First-principles data

## In-Zn-O in the amorphous phase (In:Zn at. ratio 1:2), 12 O atoms (those within 4 Å of the defect) at an O vacancy (charge +2; the missing O was bonded to 4 Zn; nearest metals Zn at 2.0 Å, Zn at 2.1 Å, Zn at 2.3 Å, Zn at 2.5 Å and Zn at 3.5 Å)
r²SCAN results
remark: not checked against measurements; a learned potential made the glass; includes a lasting rearrangement of the glass; without the cell's charged background, about 0.2 eV higher per unit of positive charge
average initial-state O 1s core-level binding energy shift relative to the same atoms in the defect-free structure: 0.14 eV

## Ga-Zn-O in the amorphous phase (Ga:Zn at. ratio 5:1), 20 O atoms (those within 4 Å of the defect) at an O vacancy with one H 4.0 Å away (charge +1; as H on metal; the missing O was bonded to 3 Ga; the metals nearest to the vacant site are Ga at 1.7 Å, Ga at 2.1 Å, Ga at 2.4 Å, Ga at 3.0 Å and Ga at 3.4 Å)
r²SCAN results
remark: not checked against measurements; a learned potential made the glass; includes a lasting rearrangement of the glass; without the cell's charged background, about 0.2 eV higher per unit of positive charge
average initial-state O 1s core-level binding energy shift relative to the same atoms in the defect-free structure: 0.17 eV

## In-Zn-O in the amorphous phase (In:Zn at. ratio 5:1), 21 O atoms (those within 4 Å of the defect) at an O vacancy holding two H (charge 0; as two H on metals; the missing O was bonded to 3 In; nearest metals In at 1.8 Å, In at 2.2 Å, In at 2.3 Å, In at 3.1 Å and In at 3.3 Å)
r²SCAN results
remark: not checked against measurements; a learned potential made the glass; includes a lasting rearrangement of the glass
average initial-state O 1s core-level binding energy shift relative to the same atoms in the defect-free structure: 0.03 eV

## In-Ga-O in the amorphous phase (In:Ga at. ratio 1:1), 14 non-hydroxyl O atoms (those within 4 Å of the defect) at interstitial H (charge +1; as a hydroxyl; nearest metals Ga at 2.3 Å, Ga at 2.5 Å, In at 2.7 Å, In at 2.8 Å and Ga at 3.3 Å)
r²SCAN results
remark: not checked against measurements; a learned potential made the glass; includes a lasting rearrangement of the glass; without the cell's charged background, about 0.2 eV higher per unit of positive charge
average initial-state O 1s core-level binding energy shift relative to the same atoms in the defect-free structure: 0.11 eV